Simulation summary

Formula & Symmetry & Case & Theory & Surface energy per unit area [J/m2] \\
\hline
orthorhombic MgZnO2 & Pmc21 & (130) slab & r²SCAN & 1.33 \\